crystal, symmetry, functional, remark, alloy formation enthalpy from the Cm parent compounds TiPtSe3Te and HfPtSe3Te [meV/atom]
HfTiPt2Se6Te2, P1, SevenNet-l3i5 (machine-learned potential), doubtful: it includes the strain energy of another functional's geometry, 1.753